Simulation summary

When ZnGaAl (R-3m) is calculated with PET-OMAD-S (machine-learned potential), the average volume per atom is 18 Å³/atom.